DFT results

## cesium lead cadmium chloride Cs2PbCdCl6 (P4/mmm, no. 123), +0.5% isotropic strain within the (001) plane
GGA-PBEsol results
effective mass of electrons: 0.37 m_e

## Ti-Nb-Co compound TiNbCo2 (Pmm2, no. 25)
SevenNet-0 (machine-learned potential) results
lowest optical phonon frequency at Γ (imaginary shown as negative): 33.23 cm^-1